Crystal  Space group  Functional  Result
Na4PbSi2Te6  C2  r2SCAN+rVV10  electron mass (along b) 0.37 m_e; electron mass (at 10° from a) 0.40 m_e; electron mass (at 10° from the normal to the ab plane) 0.90 m_e
NaInSiS4  Cmcm  r²SCAN  electron mass (along c) 0.17 m_e; electron mass (along b) 0.69 m_e; electron mass (along a) 0.79 m_e
BaCdGeSe4  Ama2  r2SCAN+rVV10  electron mass (along a) 0.45 m_e; electron mass (along c) 0.48 m_e; electron mass (along b) 0.52 m_e
UTiNb2O10  Fddd  r²SCAN  electron mass (along a) 25 m_e
C18H17FO4  P-1  r2SCAN+rVV10  electron mass (at 8° from [1−11]) 10 m_e; electron mass (at 12° from [1−1−1]) 34 m_e
CuCd3Br8  C2/m  r2SCAN+rVV10  electron mass (along b) 34 m_e; electron mass (at 2° from c) 35 m_e
HfV2O6  Cm  r2SCAN+U  electron mass (at 5° from c) 3.0 m_e; electron mass (along b) 4.6 m_e; electron mass (at 5° from the normal to the bc plane) 7.6 m_e
Cs3La2CeS6  C2/m  r2SCAN+rVV10  electron mass (at 2° from the normal to the ab plane) 0.64 m_e; electron mass (across that direction) 0.62 m_e
Sr2GeSe2S2  Ama2  r2SCAN+rVV10  electron mass (along a) 0.48 m_e; electron mass (along c) 0.51 m_e; electron mass (along b) 0.74 m_e
RbCuMnSe2  I-4m2  r²SCAN  electron mass (in the ab plane) 0.32 m_e; electron mass (along c) 0.30 m_e
LiLaHf2N4  Cmcm  r²SCAN  electron mass (along a) 0.24 m_e; electron mass (along b) 0.58 m_e; electron mass (along c) 0.62 m_e
trichlorobiphenyl (C12H7Cl3)  Cc  r2SCAN+rVV10  electron mass (at 2° from a) 3.0 m_e; electron mass (at 2° from the normal to the ab plane) 11 m_e
Bi2SeCl2  C2/m  r2SCAN+rVV10  electron mass (along b) 0.34 m_e; electron mass (at 4° from c) 0.44 m_e; electron mass (at 4° from the normal to the bc plane) 1.3 m_e
KTl3Pu2Se6  C2/m  r2SCAN+rVV10  electron mass (along b) 11 m_e; electron mass (at 6° from the normal to the bc plane) 18 m_e
Rb2Bi2S3F2  C2/m  r2SCAN+rVV10  electron mass (along b) 0.15 m_e; electron mass (along a) 0.48 m_e
K3NaCr2Cl9  P-3m1  r2SCAN+U+rVV10  electron mass (in the ab plane) 0.85 m_e; electron mass (along c) 1.4 m_e